Calculated properties

[rev-vdW-DF2] reaction Al(C2H5)2(MeCp)* → Al(C2H5)2* + (MeCp)* on Al/Sc-terminated Al3Sc(111): length of the breaking Al-C bond in the transition state = 2.60 Å, ν_imag of the transition state (magnitude, slab frozen) = 85 1/cm, net adsorbate charge at the transition state from Bader analysis = -0.56 e, change in forward activation energy on including zero-point energy = 0.00 eV